Crystal  Space group  System  Theory  Result
AlGa2Sb3  P3m1, #156  -  GGA-PBE  lattice constant a 4.400 Å; lattice constant c 10.77 Å; density 4.891 g/cm³; mean distance to the nearest neighbour 2.691 Å; shortest distance between two atoms 2.687 Å
ordered W0.5Mo0.5N  P3m1, #156  neutral W-site vacancy (site 1 of 2), 32-atom supercell, elemental reference states  GGA-PBEsol  formation energy 0.33 eV
PtTiSTe3  Pm, #6  -  PBE+D3(BJ)  lattice constant a 5.950 Å; lattice constant b 3.762 Å; lattice constant c 6.251 Å; density 7.829 g/cm³; mean distance to the nearest neighbour 2.549 Å; β of the conventional cell 94.30 °
ordered PtS0.5SeTe0.5  P3m1, #156  neutral S on the Se site (site 2 of 2), supercell size: 24 atoms  optB88-vdW  density of states within about 0.4 eV of the Fermi level 0.270 states/eV per atom